Computed values

Formula & Symmetry & Theory & Volume per atom [A^3/atom] \\
\hline
trigonal Ti$_{4}$CAs$_{2}$N & No. 164 & mBEEF & 12.8 \\